{"formula": "HfMoN2O2", "sg": "#12", "case": "(110) surface, 3.7 Å slab", "xc": "r2SCAN", "mean nearest-neighbour distance [Å]": 1.898, "separation of the film's two opposite outermost atomic planes [Å]": 2.979, "smallest interatomic separation [Å]": 1.803}
{"formula": "rocksalt ThN", "sg": "#225", "case": "(001) surface, 12.8 Å slab", "xc": "r2SCAN", "mean nearest-neighbour distance [Å]": 2.506, "separation of the film's two opposite outermost atomic planes [Å]": 10.23, "smallest interatomic separation [Å]": 2.427}